Task: estimate the DFT-PBE result for Cd2SnMgO4 (Pmm2) (-1.6% biaxial strain in the (001) plane).
Answer: longest distance from Sn to its first shell of neighbours 2.238 Å and strain normal to the (001) plane 2.549 %

Task: estimate the DFT-PBEsol result for Ag2CuSn (Pmm2) (+0.8% biaxial strain in the (001) plane).
Answer: longest distance from Sn to its first shell of neighbours 2.973 Å and strain normal to the (001) plane -1.017 %